Q: What does DFT (r2SCAN) give for an extra Ir atom in amorphous GeSe (charge +3, mean over cells' lowest sites) (remark: a learned potential made the glass)?
A: The net Bader charge of Ir is -0.30 e and the net spin magnetization is 0.0 μB.

Q: What does DFT (r2SCAN) give for vacancy-mediated iridium diffusion in WC (space group P$\bar{6}$m2) (occupying the C lattice site, associated with a missing C atom)?
A: The QTAIM charge of Ir in the ground-state configuration is -0.83 e, the m_Ir, lowest-energy state is 0 μB, the relaxation volume in the lowest-energy state is 12.6 Å^3, the shortest Ir–W interatomic distance in the most stable configuration is 2.39 angstrom and the shortest Ir–C interatomic distance in the most stable configuration is 2.41 angstrom.

Q: What does DFT (r2SCAN) give for iridium on the tungsten site in WN (space group Pm$\bar{3}$m)?
A: The Ir Bader charge is 0.51 e, the Ir magnetic moment is 0 μB, the relaxation volume is -0.8 Å^3 and the minimum Ir-N distance is 2.03 angstrom.

Q: What does r2SCAN on r2SCAN+rVV10 geometries give for a surface Ir atom (bonded to 9 Ir, and to Hf of the adsorbate; level with the adsorbate-free surface's top heavy atom; one of 2 alike) beside intact adsorbed Hf(NEtMe)4 on adsorbate-free Ir(111) (coverage = 0.63/nm2)?
A: The ground-state QTAIM charge of Ir is -0.30 e and the Bader charge on Ir in the core-hole state, including the charge of the hole is -0.42 e.

Q: What does DFT (r2SCAN) give for $\mathrm{Ir_{i}}$ diffusion in Ti$_{2}$CN (space group I4$_{1}$/amd) (ordered alloy)?
A: The QTAIM charge of Ir in the ground-state configuration is -0.10 e, the m_Ir, lowest-energy state is 0 μB, the relaxation volume in the lowest-energy state is 27.0 Å^3, the shortest Ir–N interatomic distance in the most stable configuration is 1.94 angstrom, the shortest Ir–C interatomic distance in the most stable configuration is 1.94 angstrom and the shortest Ir–Ti interatomic distance in the most stable configuration is 2.11 angstrom.